First-principles data

Q: What does r2SCAN meta-GGA give for In on Ge's site next to interstitial H in diamond-cubic Ge [Fd-3m] (at the measured lattice, charge 0)?
A: The Bader charge of one Ge atom 4.3 Å from the defect center is 0.00 e, the mean Bader charge on 2 Ge atoms at 4.4 Å from the defect centre is 0.00 e, the mean Bader charge on 3 Ge atoms at 4.5 Å from the defect centre is 0.00 e and the mean Bader charge on 2 Ge atoms at 4.6 Å from the defect centre is 0.01 e.